DFT results

cubic InNiPtMg (F$\bar{4}$3m), at a pressure of 8 GPa
functional: PET-OMat-S (machine-learned potential)
atomic volume: 15.2 Å3/atom